First-principles data

DD-PBE0 on HSE06 geometries predicts that Si on Hf's site next to W on Hf's site in HfZrO4 [Pc] (polar orthorhombic phase, Hf and Zr in alternate (001) planes, charge 0, spin 1, about C1 symmetry, nucleus: W with 7 O at 1.97 to 2.37 Å, part of the defect and with the most spin) (remark: transition-metal guests' couplings missed their lab check; the orbital term is left out, and may be large; the isotropic part lacks core polarization) has an axial part b of the tungsten-183 hyperfine interaction (A∥ = a_iso + 2b) of 10.6 MHz.